DFT results

formula & symmetry & system & functional & remark & result \\
\hline
In-Ga-Zn oxide (amorphous, 2:1:1 metal atomic ratio) & - & Ga atom (bonded to 4 O; 3.89 Å from the defect) at an O vacancy with one H 3.7 Å away (charge -1; as H on metal; the missing O was bonded to 1 In, 1 Ga and 1 Zn; the metals nearest to the vacant site are In at 2.2 Å, In at 2.6 Å, Ga at 3.3 Å, Zn at 3.6 Å and Ga at 3.8 Å) & DFT-r2SCAN & not checked against measurements; a learned potential made the glass; it may ionize in a larger cell; metals trap two of the electrons, and in HSE06 such forms are almost never as stable as charge +1; includes a lasting rearrangement of the glass; without the cell's charged background, about 0.2 eV higher per unit of positive charge; with the core hole its sign may differ & initial-state Ga 1s binding energy relative to the average for gallium in the defect-free film 0.33 eV; Ga 1s binding energy shift in the initial-state approximation, relative to the same atom without the defect 0.08 eV \\
Si–O bond cleavage in Si(OH)2F-OSiH3 (SiO2 cluster model) by HF with H3PO4 in aqueous solution & - & 3 further explicit waters, etchant at 1 mol/L, its parts already together, associative path & LC-ωPBE-D3(BJ)/SMD//B3LYP-D4 & this method missed its lab check & ΔG of the product complex vs. separated reactants (25 °C) 19.8 kJ/mol \\
Mo & Im-3m & (210) surface, 15.5 Å slab, with a stepped cut in a cell of 3.15 × 14.09 Å, for the Mo atom 0.66 Å below the outermost atom & DFT-r2SCAN & r2SCAN probably overstates the clean faces' magnetism & Bader charge -0.13 e; minimum Mo-Mo distance 2.547 angstrom \\
the gas-phase oxidative addition Mo(CO)5 + HBr → MoHBr(CO)5 & - & - & r2SCAN-D4//ωB97X-D3(BJ) & the same calculation in ωB97M-V missed its lab check on activation energies; part of the path wasn't followed, so the barrier may be higher & enthalpy of the singlet transition state for step 2 of 2 relative to the separated reactants at 298 K -40.7 kJ/mol \\
amorphous Ga-Zn oxide (Ga:Zn = 1:2) & - & Zn atom (bonded to 4 O; 2.53 Å from the defect) at interstitial H (charge +1; as a hydroxyl; nearest metals Zn at 2.3 Å, Zn at 2.4 Å, Ga at 2.5 Å, Zn at 2.5 Å and Zn at 2.5 Å) & LAK on r2SCAN geometries & such values missed their lab check; a learned potential made the glass & ⁶⁷Zn quadrupolar coupling constant C_Q 24.3 MHz \\
C5H5N adsorbed on bare TiC(100) & - & coverage 0.82 per nm², intact & rev-vdW-DF2 & - & shortest interfacial N-Ti bond, adsorbate N to substrate Ti 2.35 angstrom \\
gas-phase formation of WO(CH3CH2O)F3 and HF from WOF4 and CH3CH2OH by protonolysis & - & - & PW6B95-D3(BJ)//ωB97X-D3(BJ) & the same calculation in ωB97M-V missed its lab check on transition metals' reaction enthalpies & ΔH_rxn at 298 K -3.9 kJ/mol \\
an O vacancy with added H near the interface of amorphous SiO2 on amorphous InGaZnO4 & - & 2.2 Å into the amorphous InGaZnO4 from interface 2 & DFT-r2SCAN & one site in one model; the passivant doesn't stay bonded at the defect; this method missed its lab check & harmonic O-H stretch wavenumber, charge state +3 3707 cm⁻¹; anharmonic O-H stretch vibration wavenumber, q = +3 3537 cm⁻¹; harmonic O-D bond-stretching wavenumber, charge state q = +3 2698 cm⁻¹; anharmonic O-D stretch wavenumber at charge state +3 2608 cm⁻¹ \\
In-Ga-Zn oxide (amorphous, 1:4:1 metal atomic ratio) & - & O atom (bonded to 3 Ga at 1.89 Å), defect-free, quenched sample 6 & LAK on r2SCAN geometries & such values missed their lab check; a learned potential made the glass & electric quadrupole coupling constant C_Q of the O-17 nucleus 5.77 MHz \\
alpha-Al2O3 & R-3c & interstitial H adjacent to a La-on-Al substitution, in its lowest form at each charge & DD-r2SCAN & not checked against measurements & relaxation volume at charge +1, Fermi level at the top of the valence band 20.8 Å^3; ΔV_rel (q = +1, EF = EC) 28.9 Å^3; linear strain dependence of the formation energy under in-plane biaxial tension on (001), defect charge +1, Fermi level pinned at the valence band edge -610 meV/%; dE_f/dε for uniaxial stress ∥ [100] (ε > 0 in tension, q = +1, EF = E_VBM, min. over orientations) -228 meV/%; formation energy change per unit tensile strain under [100] uniaxial stress, highest value over orientations, q = +1, EF at the valence band maximum -192 meV/% \\
V_Ga + 2 H near the Al2O3/GaN(0001) interface & - & 3.4 Å into the GaN from interface 1, the Ga face, (0001), of GaN against Al2O3 & DFT-HSE06 & one site in one model; not checked against measurements & binding energy of 2 H relative to free atoms (positive = bound), in charge state 0 before and after 9.77 eV; binding energy of 2 H relative to free atoms (positive = bound), in charge state -1 before and after 10.24 eV; energy released on binding 2 free H atoms, EF = E_CBM of GaN 7.24 eV \\
a free-standing (001) film of 6 cation layers cut from polar orthorhombic (Pca21) ZrO2 & - & polar axis c, 1×2 cell, with 1 × (F⁻ added on the positive face and O replaced by F on the negative face) per 53 Å² cell & r2SCAN on r2SCAN+rVV10 geometries & not checked against measurements; includes the effect of the field from its faces' net charge; rough, as the bare film leaves this phase & energy of reaction of HF with the clean slab to give surface charges and H2O, per charge pair (negative if downhill) -0.634 eV \\
a 5-atom Pd cluster on monolayer 1T-SnS2 & - & lowest form found, unreacted with the surface & rev-vdW-DF2 & the same calculation in r2SCAN+rVV10 missed its lab check; rests on an intact structure that is metastable against reacting with the surface; a cluster reacted with the surface in this method; the flat form isn't level & binding energy per atom relative to isolated adatoms (positive = bound) -0.23 eV; formation energy per atom relative to the bulk metal 0.84 eV; per-atom atomisation energy of the adsorbed cluster into gas-phase atoms, leaving the clean slab 3.18 eV; reaction energy for dissociation into adsorbed fragments of 3 and 2 atoms 0.35 eV \\
Sc+P co-substituted HfO2 with the tetragonal P42/nmc structure (cation-site fractions: 6.25% Sc, 6.25% P) & - & stress-free, one quasi-random Hf28Sc2P2O64 cell & HSE06 on r2SCAN+rVV10 geometries & not checked against measurements; the tetragonal cell is distorted, and is tetragonal only on average & HOMO offset relative to the polar orthorhombic Pca2_1 phase, with levels aligned at the anions -0.19 eV; CBM position referenced to the CBM of the polar Pca21 phase, using anion alignment 0.02 eV \\
4H-SiC & - & interstitial H adjacent to an Al-on-Si substitution, on the quasi-cubic site of Si, net spin 1 μB at charge -1 and 0 μB at charge -2 & HISS & one charge is never the lowest (negative U); the pair isn't bound at some charges & mass-weighted structural difference ΔQ = (Σ mi ΔR_i²)^½ between charge states -1 and -2 1.16 amu^½ Å; maximum ionic displacement between the -1 and -2 charge states 0.27 angstrom \\
TiSi2 & Fddd & unsupported 1.24-nm-thick nanosheet with (111) faces, made, with a the shortest axis and c the longest, 20 atomic layers, both faces Si-terminated and cut 0.28 Å above the next Si layer, with 4.4 H atoms/nm² adsorbed in an ordered layer on the top face & RPBE on rescaled r2SCAN geometries & - & Fermi-level DOS normalized per conductor atom 0.417 states/(eV atom) \\